DFT results

At the PBEsol level, Ge<sub>As</sub> (next to 4 In) in In<sub>6</sub>GaP<sub>4</sub>As<sub>3</sub> in Cm (1 in 9) shows a substitutional energy of 1.2 eV.

At the PBEsol level, V<sub>Ti</sub><sup>0</sup> (15-fold site) in Ti<sub>7</sub>Nb<sub>3</sub>Ga<sub>3</sub>Sb<sub>3</sub> in P-62m (32-atom cell) shows a near-Fermi-level density of states (DOS, window half-width ≈ 0.4 eV) of 0.821 states/eV per atom.

According to r2SCAN, V2Ir3Zn in P4/mmm has a near-Fermi-level density of states (DOS, window half-width ≈ 0.4 eV) of 0.807 states/eV per atom.

According to PBEsol, a neutral Sr-on-Pd antisite (7-fold site) in Sr3Pd8Au in C2/m (36-atom cell) has a near-Fermi-level density of states (DOS, window half-width ≈ 0.4 eV) of 0.539 states/eV per atom.

At the PBEsol level, PdIn<sub>6</sub> in P4/mmm shows a near-Fermi-level density of states (DOS, window half-width ≈ 0.4 eV) of 0.454 states/eV per atom.

At the LDA level, In<sub>3</sub>AlP<sub>2</sub>SbAs in Cm (remark: doubtful: the gap is so narrow that the bands may be crossed or inverted) shows a theoretical energy gap of 0.1 eV.

At the HSE06 level, La<sub>Sr</sub> in SrHOI in C2/m (1 in 8) shows a theoretical maximum gap around the Fermi energy of 4.433 eV, a theoretical energy gap between occupied and unoccupied states of 0.354 eV, a total spin magnetic moment of the cell of 1 μB and a highest spin magnetic moment among all atomic sites of 0.274 μB.

At the LDA level, Ru<sub>2</sub>NiCuAl<sub>2</sub> in P4mm shows a near-Fermi-level density of states (DOS, window half-width ≈ 0.4 eV) of 0.910 states/eV per atom.